DFT results

Task: estimate the PBE0-D3(BJ)//ωB97X-D3(BJ) result for the gas-phase dissociative ionization e⁻ + MoOCl(OiPr) → MoO(OiPr) + Cl⁺ + 2 e⁻ (remark: not checked against measurements).
Answer: thermodynamic threshold (T = 0 K) 17.29 eV

Task: estimate the B2GP-PLYP-D3(BJ)//ωB97X-D3(BJ) result for the gas-phase dissociative electron attachment e⁻ + Si(SiH3)F3 → SiF3⁻ + SiH3 (remark: not checked against measurements).
Answer: thermodynamic threshold (T = 0 K) 1.19 eV

Task: estimate the CCSD(T)//ωB97X-D3(BJ) result for the process e⁻ + SnCl2(NH2)2 → SnCl2(NH2)⁻ + NH2 (DEA, gas phase) (remark: not checked against measurements).
Answer: thermodynamic threshold (T = 0 K) -0.33 eV

Q: What does CCSD(T)//ωB97X-D3(BJ) give for the gas-phase dissociative ionization e⁻ + CHF2CH2 → CH2=CF2 + H⁺ + 2 e⁻ (parent molecule: 2,2-difluoroethyl radical) (remark: not checked against measurements)?
A: The thermodynamic threshold (T = 0 K) is 15.11 eV.

Q: What does PBE0-D3(BJ)//ωB97X-D3(BJ) give for the gas-phase dissociative ionization e⁻ + dmp → (CH3)2NCH2CH2CH + H⁺ + 2 e⁻ (parent molecule: 3-dimethylaminopropyl radical) (remark: not checked against measurements; a ground state's spin is unsure)?
A: The thermodynamic threshold (T = 0 K) is 18.15 eV.

Q: What does PBE0-D3(BJ)//ωB97X-D3(BJ) give for dissociative electron ionisation of an isolated NiCl2(NH3) molecule giving neutral NiCl(NH3), Cl⁺ and 2 outgoing electrons (remark: not checked against measurements)?
A: The thermodynamic threshold (T = 0 K) is 16.32 eV.

Q: What does ωB97M-V//ωB97X-D3(BJ) give for the gas-phase ion-pair formation e⁻ + ZrCl3(SMe) → ZrCl2(SMe)⁺ + Cl⁻ + e⁻ (remark: not checked against measurements)?
A: The thermodynamic threshold (T = 0 K) is 8.63 eV.

Task: estimate the ωB97M-V//ωB97X-D3(BJ) result for the gas-phase dissociative ionization e⁻ + SiF3(NHtBu) → SiF2(NHtBu)⁺ + F + 2 e⁻ (remark: not checked against measurements).
Answer: thermodynamic threshold (T = 0 K) 13.98 eV

Q: What does r2SCAN-D4//ωB97X-D3(BJ) give for dissociative electron ionisation of an isolated IF3 molecule giving neutral IF2, F⁺ and 2 outgoing electrons (remark: not checked against measurements)?
A: The thermodynamic threshold (T = 0 K) is 20.50 eV.

Task: estimate the r2SCAN-D4//ωB97X-D3(BJ) result for the reaction SnH3F(g) + e⁻ → SnH2F(g) + H⁻(g) (remark: not checked against measurements).
Answer: thermodynamic threshold (T = 0 K) 2.37 eV

Q: What does CCSD(T)//ωB97X-D3(BJ) give for the gas-phase dissociative ionization e⁻ + SbI2 → SbI⁺ + I + 2 e⁻ (remark: not checked against measurements)?
A: The thermodynamic threshold (T = 0 K) is 9.89 eV.

Q: What does CCSD(T)//ωB97X-D3(BJ) give for the IrCl⁺ + OH⁻ channel in the electron-impact ion-pair dissociation of gas-phase IrCl(OH) (remark: not checked against measurements)?
A: The thermodynamic threshold (T = 0 K) is 11.12 eV.

Q: What does r2SCAN-D4//ωB97X-D3(BJ) give for the gas-phase ion-pair formation e⁻ + ReO3Cl → ReO2Cl⁺ + O⁻ + e⁻ (remark: not checked against measurements)?
A: The thermodynamic threshold (T = 0 K) is 14.45 eV.

Q: What does B2GP-PLYP-D3(BJ)//ωB97X-D3(BJ) give for the electron-induced cleavage of a free GaCl(AsH3) molecule into neutral GaCl, the AsH3⁺ fragment ion and 2 outgoing electrons (remark: not checked against measurements)?
A: The thermodynamic threshold (T = 0 K) is 9.81 eV.

Task: estimate the PBE0-D3(BJ)//ωB97X-D3(BJ) result for the gas-phase dissociative ionization e⁻ + PtCl(CO) → Pt(CO) + Cl⁺ + 2 e⁻ (remark: not checked against measurements).
Answer: thermodynamic threshold (T = 0 K) 16.19 eV

Task: estimate the B2GP-PLYP-D3(BJ)//ωB97X-D3(BJ) result for the gas-phase ion-pair formation e⁻ + TeCl(NEtMe) → TeCl⁻ + NEtMe⁺ (rearranged) + e⁻ (remark: not checked against measurements).
Answer: thermodynamic threshold (T = 0 K) 4.90 eV